First-principles data

## Ba2ZrTiO6 (R-3m), on the lattice of Pb2ZrTiO6
DFT (PBEsol) results
mean distance to the nearest neighbour: 2.158 Å
mean distance from the Ba site to its 3 nearest neighbours: 2.852 Å

## orthorhombic Al$_3$P$_2$As (#25), under +2.4% shear between [001] and [100]
DFT (PBEsol) results
theoretical smallest direct gap: 1.276 eV

## tetragonal HfZrTi$_2$S$_8$ (#89)
DFT (PBEsol) results
volume: 18.9 Å³ per atom

## trigonal CuBiPCl (#156)
PBE+D3(BJ) results
remark: doubtful: the cell is unstable against strain in DFT
elastic constant C11: 88.03 GPa
elastic constant C12: 47.26 GPa
elastic constant C13: 37.81 GPa
elastic constant C33: 83.44 GPa
elastic constant C44: 6.53 GPa